| Compound | System | Functional | Remark | Result |
|---|---|---|---|---|
| amorphous In-Ga-Zn oxide (In:Ga:Zn = 3:1:1) | O atom (bonded to 4 In at 2.15 to 2.27 Å), defect-free, quenched sample 6 | r²SCAN with semicore states | such values missed their lab check; a learned potential made the glass | ¹⁷O quadrupolar coupling constant C_Q -1.24 MHz |
| germanium-I | As–N defect pair (As_Ge–N_Ge), at the measured lattice, charge 0, C3v symmetry, local vibrational mode: the only one, 2-fold degenerate | RPBE | - | harmonic vibrational frequency (64-site supercell, single k-point) 568 cm-1 |
| gaseous GeMe3(NH2) | name: aminotrimethylgermane | binary-encounter-Bethe (BEB) theory on Hartree-Fock orbitals with an ωB97M-V threshold | this method missed its lab check | total electron ionization (EI) cross-section maximum 14.8 Å² |
| non-crystalline Hf2Si2O5N2 | reaction Si-N + HCl → Si-Cl + H-N of one molecule with one Si-N bond, at one 1.7 Å bond picked for a low transition state, with the attacked Si bonded to 3 O and 1 N, and the leaving N to 2 Si and 2 Hf at angles of 88°, 121° and 142° to the bond, with the molecule beside it, before it reacts | r²SCAN+rVV10 | a learned potential made the glass | Bader atomic charge Q of the attacked silicon centre 3.22 e; AIM charge on the departing nitrogen atom -2.18 e; atoms-in-molecules (AIM) net charge of the molecule's chlorine -0.51 e; Bader charge of the transferred hydrogen 0.45 e |
| clean amorphous Al2O3 surface | etch step CF3I(g) → CF3 (on 1 O) + I (on 1 Al), with the surface's O-Al and O-Al formed, and O-Al parted (CF3I breaking its C-I bond), 1.11 nm² surface cell | transition-state theory on RPBE//r²SCAN+rVV10 | not checked against measurements; one patch of a glass that a learned potential made | log₁₀[r(1 Torr, 25 °C)/s⁻¹] for reaction from the gas phase (r per free site) -25.8; log₁₀[r(1 Torr, 250 °C)/s⁻¹] for reaction from the gas phase (r per free site) -14.1; log₁₀[r(1 Torr, 600 °C)/s⁻¹] for reaction from the gas phase (r per free site) -7.7 |
| adsorbate-free Mo(110) | band of the bend of CH bonded to two C and two Mo (mixed with the skeletal bend at CH bonded to two C and two Mo; the 7th highest in wavenumber of 7 such; 3 modes per cell) at the reacting site after the step RuCp2 → Ru(C5H5)* + C5H5*, cell area 1.1 nm² | PBEsol | such values missed their lab check in r2SCAN+rVV10; the product may have lower forms | intensity-weighted mean harmonic frequency 728 cm-1 |
| amorphous multicomponent oxide with In, Ga and Zn cations in a mole ratio of 1:2:1 | O atom (of a hydroxyl; neighbours In at 2.16 Å (which has 5 O), In at 2.24 Å (5 O), In at 2.65 Å (5 O); H at 0.974 Å; 0.97 Å from the defect) at an O vacancy holding two H (charge +2; as one H on metal and a hydroxyl; the missing O was bonded to 2 In, 1 Ga and 1 Zn; nearest metals Zn at 2.0 Å, In at 2.2 Å, In at 2.3 Å, Ga at 2.5 Å and In at 3.4 Å) | HSE06 on r²SCAN geometries | such values missed their lab check; a learned potential made the glass | ¹⁷O quadrupolar coupling constant C_Q -5.97 MHz; asymmetry parameter η of the electric field gradient tensor 0.82 |
| 4H-silicon carbide | pair made of antisite C on the Si sublattice and vanadium on the Si site, most stable configuration of each charge state | HSE06 | its two charges lie on unlike sites or axes; not checked against measurements | (+1/0) charge transition level above the VBM at -1.5% hydrostatic volume change 0.942 eV; (+1/0) charge transition level above the VBM at +1.5% hydrostatic volume change 0.873 eV; thermodynamic transition level ε(+1/0) relative to the valence band maximum under -2% biaxial strain in the (001) plane 1.016 eV; thermodynamic transition level ε(+1/0) relative to the valence band maximum under +2% biaxial strain in the (001) plane 0.653 eV; ε(+1/0) − E_VBM for the lowest-energy orientation under [100] uniaxial stress at -1% strain 0.857 eV; ε(+1/0) − E_VBM for the lowest-energy orientation under [100] uniaxial stress at +1% strain 0.806 eV |